CuCoMnO₄ (space group No. 91)
functional: r2SCAN+U
avg. Bader vol. (Cu): 11.8 Å3
avg. Bader vol. (Co): 7.4 Å3
avg. Bader vol. (Mn): 6.9 Å3
avg. Bader vol. (O): 10.5 Å3

Cs₈OCl₃F₃ (space group No. 166)
functional: r2SCAN+rVV10
avg. Bader vol. (Cs): 37.8 Å3
avg. Bader vol. (O): 19.3 Å3
avg. Bader vol. (Cl): 37.5 Å3
avg. Bader vol. (F): 18.2 Å3

C₁₈H₂₆K₂N₂O₄S₄ (space group No. 2)
functional: r2SCAN+rVV10
avg. Bader vol. (K): 20.4 Å3
avg. Bader vol. (C): 10.1 Å3
avg. Bader vol. (O): 20.5 Å3
avg. Bader vol. (N): 10.2 Å3
avg. Bader vol. (H): 4.8 Å3
avg. Bader vol. (S): 30.3 Å3

TbPtGe (space group No. 62)
functional: r²SCAN
avg. Bader vol. (Tb): 16.2 Å3
avg. Bader vol. (Pt): 24.4 Å3
avg. Bader vol. (Ge): 17.7 Å3